{"formula": "Cr2Al(10-10) slab", "sg": "P-3m1", "case": "film thickness 3.5 Å", "xc": "PBEsol", "work function [eV]": 3.9}